DFT results

PBEsol gives Cd3Hg3S4Te2 [P3m1, no. 156] a cell volume per atom of 28 Å³ per atom. PBEsol+SOC gives uranium borocarbide [Cmcm, no. 63] a cell volume per atom of 12 Å³ per atom.